{"formula": "amorphous SiO2 with 4.1 OH per nm²", "case": "Si atom (in C4H10O2Si; bonded to 2 O, and to 2 O of the surface) of the adsorbed product of the step O-H* + O-Si(OEt)3* → (O)2Si(OEt)2* + EtOH (earlier: Si(OEt)4 binds at O-H and loses OEt as EtOH), coverage 0.69 per nm²", "xc": "r2SCAN on r2SCAN+rVV10 geometries", "remark": "one small patch, and a learned potential made the glass; the surface is metastable, as it has a lower form; the product may have lower forms", "Bader charge of Si (ground state) [e]": 3.21, "Bader charge of Si (with the core hole, counting its charge) [e]": 3.44, "adsorbate's gain of Bader electrons with the core hole (which overstates the charge transfer)": 0.37}
{"formula": "4H-SiC", "sg": "P63mc", "case": "nearest-neighbor Cl(C)–F(i) pair, 4H polytype, charge 0, on the C site with 4 Si at 1.88 to 1.90 Å, atom: Si with 3 C at 1.85 Å and 3 Si at 2.48 to 2.54 Å, 2.7 Å from the defect", "xc": "DFT (r2SCAN)", "Bader charge of Si (ground state) [e]": 1.98, "change in the Bader charge of Si (from the perfect crystal) [e]": -0.76}
{"formula": "bare CoSi2(111), ending in a Si-Co-Si trilayer", "case": "surface Si atom (bonded to 3 Co and 3 Si, and to C of the adsorbate; level with the adsorbate-free surface's top heavy atom) beside intact adsorbed CH2, coverage 0.91 per nm²", "xc": "r2SCAN on r2SCAN+rVV10 geometries", "Bader charge of Si (ground state) [e]": 1.16, "Bader charge of Si (with the core hole, counting its charge) [e]": 0.18}
{"formula": "adsorbate-free Mo (110) facet", "case": "Si atom (in C4H12NSi; bonded to N and 2 C, and to 2 Mo of the surface) of reacted SiMe3(NMe2) (split into C4H12NSi (on Mo) and CH3 (on Mo)), surface concentration Γ = 0.89 nm⁻²", "xc": "r2SCAN on r2SCAN+rVV10 geometries", "remark": "other products may be lower", "Bader charge of Si (ground state) [e]": 1.77, "Bader charge of Si (with the core hole, counting its charge) [e]": 1.09, "adsorbate's gain of Bader electrons with the core hole (which overstates the charge transfer)": 0.93}
{"formula": "TiN(111) covered by 2/3 ML O + 1/3 ML OH, both on the N sites that continue the bulk lattice", "case": "Si atom (in C6H19N2Si, which has no bond to the surface; bonded to 2 N and 2 C) of reacted SiMe2(NMe2)2 (turned into C6H19N2Si (with H from the slab, with no bond to the surface)), surface concentration Γ = 1.08 nm⁻²", "xc": "r2SCAN on r2SCAN+rVV10 geometries", "remark": "an idealized termination; other products may be lower", "Bader charge of Si (ground state) [e]": 2.91}
{"formula": "β-Si3N4", "sg": "P63/m", "case": "C on N's site next to Mg on Si's site, charge -1, on the N site with 3 Si at 1.73 Å, atom: Si with 3 N at 1.73 to 1.76 Å and 1 C at 1.82 Å, 1.8 Å from the defect", "xc": "DFT (r2SCAN)", "Bader charge of Si (ground state) [e]": 3.01, "change in the Bader charge of Si (from the perfect crystal) [e]": -0.07}
{"formula": "fully H-covered Si(111) (one terminal H per top Si)", "case": "surface Si atom (bonded to H and 3 Si; 0.9 Å below the adsorbate-free surface's top heavy atom) beside intact adsorbed RuO4, surface concentration Γ = 0.87 nm⁻²", "xc": "r2SCAN on r2SCAN+rVV10 geometries", "remark": "at best metastable, as a reacted form is lower; a bond of the surface opens", "Bader charge of Si (ground state) [e]": 0.37, "Bader charge of Si (with the core hole, counting its charge) [e]": -0.84}
{"formula": "NiSi", "sg": "Pnma", "case": "MnP-type structure, axes b < a < c", "xc": "DFT (r2SCAN)", "Bader charge of Si (on the site beside 6 Ni and 2 Si) [e]": 0.55, "Bader charge of Ni (on the site beside 6 Si and 4 Ni) [e]": -0.55}
{"formula": "GaP", "sg": "F-43m", "case": "Si on P's site at the intrinsic stacking fault on (111), charge -1", "xc": "r2SCAN (VASP)", "Bader charge of Si (on the site nearest the fault plane) [e]": -0.1, "shortest Si-Ga distance (on the site nearest the fault plane) [Å]": 2.354, "displacement of Si off its site (on the site nearest the fault plane) [Å]": 0.00, "Bader charge of Si (far from the fault) [e]": -0.1, "shortest Si-Ga distance (far from the fault) [Å]": 2.350, "displacement of Si off its site (far from the fault) [Å]": 0.00}
{"formula": "tetragonal ZrSiO4", "sg": "I41/amd", "case": "H(i) center, charge state +1", "xc": "DFT (r2SCAN)", "Bader charge of Si (one atom 2.5 Å from the defect's centre) [e]": 3.18, "Bader charge of Zr (one atom 2.6 Å from the defect's centre) [e]": 2.73, "Bader charge of O (mean over 2 atoms 2.9 Å from the defect's centre) [e]": -1.50, "Bader charge of Zr (one atom 2.9 Å from the defect's centre) [e]": 2.75, "Bader charge of Zr (one atom 3.0 Å from the defect's centre) [e]": 2.75, "Bader charge of O (one atom 3.3 Å from the defect's centre) [e]": -1.49}
{"formula": "adsorbate-free Ir (111) facet", "case": "Si atom (bonded to O and 3 C) of intact adsorbed SiMe3(OMe), surface concentration Γ = 0.98 nm⁻²", "xc": "r2SCAN on r2SCAN+rVV10 geometries", "Bader charge of Si (ground state) [e]": 2.89, "Bader charge of Si (with the core hole, counting its charge) [e]": 2.19, "adsorbate's gain of Bader electrons with the core hole (which overstates the charge transfer)": 0.33}
{"formula": "clean (110) surface of RuAl", "case": "Si atom (in Cl2Si; bonded to 2 Cl, and to Ru of the surface) of reacted SiCl4 (split into Cl2Si (on Ru) and 2 × Cl (on Al and Ru)), surface concentration Γ = 1.00 nm⁻²", "xc": "r2SCAN on r2SCAN+rVV10 geometries", "remark": "other products may be lower", "Bader charge of Si (ground state) [e]": 1.66, "Bader charge of Si (with the core hole, counting its charge) [e]": 0.80, "adsorbate's gain of Bader electrons with the core hole (which overstates the charge transfer)": 1.41}
{"formula": "orthorhombic Si2N2O", "sg": "Cmc21", "case": "nearest-neighbor B(Si)–V(O) pair, charge state -1", "xc": "DFT (r2SCAN)", "remark": "the vacancy's electrons may be shared out unevenly", "Bader charge of Si (one atom 3.4 Å from the defect's centre) [e]": 3.12, "Bader charge of N (mean over 3 atoms 3.4 Å from the defect's centre) [e]": -2.30, "Bader charge of N (one atom 3.8 Å from the defect's centre) [e]": -2.30, "Bader charge of Si (one atom 3.9 Å from the defect's centre) [e]": 3.12, "Bader charge of Si (one atom 4.0 Å from the defect's centre) [e]": 3.12, "Bader charge of Si (one atom 4.7 Å from the defect's centre) [e]": 3.12}
{"formula": "clean (110) surface of NiAl", "case": "Si atom (in CH3Cl2Si; bonded to C and 2 Cl, and to Ni of the surface) of reacted SiMeCl3 (split into CH3Cl2Si (on Ni) and Cl (on Al and Ni)), surface concentration Γ = 1.08 nm⁻²", "xc": "r2SCAN on r2SCAN+rVV10 geometries", "remark": "other products may be lower", "Bader charge of Si (ground state) [e]": 2.01, "Bader charge of Si (with the core hole, counting its charge) [e]": 1.12, "adsorbate's gain of Bader electrons with the core hole (which overstates the charge transfer)": 1.06}
{"formula": "clean C54-TiSi2(001)", "case": "surface Si atom (bonded to 2 Si and 4 Ti, and to S of the adsorbate; 0.2 Å above the adsorbate-free surface's top heavy atom) beside reacted SF6 (split into F3S (on Si) and 3 × F (on Ti)), surface concentration Γ = 0.64 nm⁻²", "xc": "r2SCAN on r2SCAN+rVV10 geometries", "remark": "the thin slab distorts; the surface is metastable, as it has a lower form; other products may be lower", "Bader charge of Si (ground state) [e]": -0.26, "Bader charge of Si (with the core hole, counting its charge) [e]": -0.85}
{"formula": "amorphous SiO2 film with Ru(0001) top and bottom electrodes and 1.1 × 10¹⁴ cm⁻² of extra oxygen", "case": "Si atom (bonded to 4 O at 1.61 to 1.65 Å; 2.7 Å into the amorphous SiO2 from the electrode's outer plane) in a stack", "xc": "DFT (r2SCAN)", "remark": "one small model of the interface", "Bader charge of Si (ground state) [e]": 3.34, "gain of electrons on the atom with a core hole (in the bands within about 1 eV of the Fermi level)": 0.01}